Crystal	Space group	System	Theory	Remark	Result
In₄SnS₈	R3m, rhombohedral	Sb_{S} center (next to 2 In and 1 Sn), 1/16 substitution	r²SCAN	doubtful: it includes the strain energy of another functional's geometry	ΔE_sub 2.3 eV
InCu₃O₂	P2, monoclinic	-	PBE	without LO-TO splitting	highest-frequency Γ mode without LO–TO splitting 626 cm⁻¹
ordered InP₀.₅As₀.₅	I4̄2d, tetragonal	-	MACE-MPA-0 (machine-learned potential)	-	c44 35.98 GPa
CrF₂	P2₁/c, monoclinic	(010) slab, 11.6 Å slab	PBEsol	-	E_vac − EF 4.3 eV
tetragonal BiOI	-	free-standing 2D crystal, N = 3 layers	r²SCAN+D3(BJ)	-	average nearest-neighbour interatomic distance 2.686 Å; separation of the outermost nuclei along the surface normal 24.67 Å; average spacing between adjacent layers 9.257 Å
Si5C3	Pm	Bi substituting for Si (site 4 of 5), 1 in 20	r²SCAN	-	average DOS within approximately ±0.4 eV of the Fermi level 0.161 states/eV per atom
GeSiCSn	R3m, rhombohedral	(112̄0) slab, 7.5 Å slab	PBE	-	electron affinity χ 4.3 eV
RbSn3	P63/mmc	(0001) surface, 5.4 Å film	PBEsol	-	calculated band gap 0.5 eV